Computed values

* (101) surface of α-cristobalite SiO₂ with a single-silanol density of 4.9 nm⁻², Cl atom (in Cl2HOV; bonded to V; one of 2 alike) of the adsorbed product of the step O-VCl3* + H2O + H2O → O-VCl2(OH)* + HCl + H2O (earlier: VCl4 binds at O-H and loses Cl as HCl), coverage 0.61 per nm²: r2SCAN+rVV10 (remark: the product may have lower forms) length of the Cl–V bond 2.20 angstrom, z coordinate relative to the highest non-hydrogen atom of the slab without adsorbate 2.6 angstrom